r²SCAN+rVV10 gives a 6L WSe2 stack with AbA BcB AbA CaC AbA BcB stacking (registry given bottom first, anions in caps) (remark: not checked against measurements) a change in average atomic-site electrostatic potential from layer 4 to layer 5 (numbered from the bottom up) of -48.6 mV, a net electron transfer from layer 4 to the overlying layer 5 of 1.49 ×10¹² cm⁻², a change in average atomic-site electrostatic potential from layer 5 to layer 6 (numbered from the bottom up) of -55.0 mV and a net electron transfer from layer 5 to the overlying layer 6 of 1.50 ×10¹² cm⁻².